Task: estimate the PBEsol (partly with r2SCAN force constants) + T-matrix and Boltzmann transport result for In-site Ca in cubic indium oxide (C2-symmetric In site, charge +1, no free-carrier scattering) (remark: the same calculation in r2SCAN missed its lab check on dopants that give free carriers; the defect's scattering is probably a little low).
Answer: defect density required to reduce the lattice thermal conductivity by 10% at room temperature 5.2e+19 per cm³ and defect density required to reduce the lattice thermal conductivity by 50% at room temperature 8.6e+20 per cm³

Q: What does r2SCAN + T-matrix and Boltzmann transport give for an interstitial F atom in zinc-blende gallium arsenide (charge +1, no free-carrier scattering) (remark: this method missed its lab check on dopants that give free carriers; the defect's scattering is probably a little low; rough, as an atom is too loosely held to be harmonic; its structure depends on the supercell's size)?
A: The defect density required to reduce the lattice thermal conductivity by 10% at room temperature is 9.3e+18 per cm³ and the defect density required to reduce the lattice thermal conductivity by 50% at room temperature is 1.4e+20 per cm³.

Q: What does PBEsol (partly with r2SCAN force constants) + T-matrix and Boltzmann transport give for As on O's site in monoclinic HfO2 [P21/c] (threefold O site, charge +5, As relaxed off the site, like an interstitial beside a vacancy, no free-carrier scattering, averaged over directions) (remark: the same calculation in r2SCAN missed its lab check on dopants that give free carriers; the defect's scattering is probably a little low; the host's anharmonic force constants fit less well than usual)?
A: The defect density required to reduce the lattice thermal conductivity by 10% at room temperature is 1.4e+19 per cm³ and the defect density required to reduce the lattice thermal conductivity by 50% at room temperature is 2.2e+20 per cm³.

Task: estimate the r2SCAN + T-matrix and Boltzmann transport result for O-site As in indium gallium zinc oxide [R3m, no. 160] (ordered model, (1 Ga + 3 Zn)-coordinated O site, charge -1, no free-carrier scattering, averaged over directions) (remark: this method missed its lab check on dopants that give free carriers; the defect's scattering is probably a little low; the change in the bonds probably reaches beyond the atoms calculated; the real, disordered material conducts heat much less well).
Answer: defect density required to reduce the lattice thermal conductivity by 10% at room temperature 1.7e+19 per cm³ and defect density required to reduce the lattice thermal conductivity by 50% at room temperature 4.5e+20 per cm³